Computed values

ordered HfIn0.5Ga0.5 (P4/mmm) by PET-OMat-S (machine-learned potential) → wavenumber of the lowest-lying optical phonon at the Brillouin zone centre (negative if imaginary) 76.51 1/cm